Simulation summary

tetragonal CaIr2Si2 [I4/mmm]; PBEsol with spin–orbit coupling; electron phonon coupling lambda 0.21; three lowest branches share of lambda 28 %; superconducting temperature 0.00 K; superconducting temperature anisotropic 0.00 K; Sommerfeld coefficient with phonon enhancement 3.9 mJ/(K² mol of formula units); states of both spins at Fermi level 0.28 per eV per atom
orthorhombic IrGeP [Pmn2_1], T = 300 K; DFT (r2SCAN); median free path (heat carriers) 100 nm; median speed (heat carriers) 2.8 km/s; median lifetime (heat carriers) 34 ps
trigonal CaMg2AsP [P3m1], T = 300 K; DFT (r2SCAN); median free path (heat carriers) 27 nm; median speed (heat carriers) 3.1 km/s; median lifetime (heat carriers) 8.3 ps
monoclinic Sn2OF5 [C2/m]; DFT (r2SCAN); mean static permittivity 12.2; mean polar phonon 40 meV; mean phonon 35 meV
orthorhombic Li3MnO4 (lithium manganate(V)) [Pmn2_1]; hybrid DFT (HSE06); electronic permittivity 3.16; refractive index 1.78; birefringence 0.047; reflectance below the gap 0.078; electronic polarisability 8.25 Å³ per formula unit
Zn2(HPO3)2·5H2O [P-1], holes; r2SCAN with spin–orbit coupling (remark: The holes are so heavy that they may hop rather than move in bands, which the calculation assumes); Seebeck coefficient at 600 K (doping 1e+18 per cm³) 776 μV/K; Seebeck coefficient at 600 K (doping 1e+19 per cm³) 577 μV/K; Seebeck coefficient at 600 K (doping 1e+20 per cm³) 379 μV/K; Seebeck coefficient at 600 K (doping 1e+21 per cm³) 178 μV/K
cubic SrCa3O4 [Pm-3m], T = 300 K; DFT (r2SCAN); frequency below which heat is carried (50%) 68 cm-1; frequency below which heat is carried (90%) 203 cm-1
trigonal CdZnS2 [P3m1]; DFT (r2SCAN) (remark: signs depend on the cell's orientation); piezoelectric stress coefficient (e15) -0.18 C/m²; piezoelectric stress coefficient (e22) 0.23 C/m²; piezoelectric stress coefficient (e31) -0.18 C/m²; piezoelectric stress coefficient (e33) 0.26 C/m²